DFT results

Crystal  Case  Functional  Remark  C_Q (e²qQ/h) of ¹⁷O [MHz]
a-GaZnO (Ga:Zn = 2:1)  O atom (bonded to 1 Ga and 2 Zn at 1.82 to 1.91 Å) (the higher in coupling of 2 such), sample 4, generated by quenching, no defect introduced  r2SCAN with semicore states  such values missed their lab check; a learned potential made the glass  5.85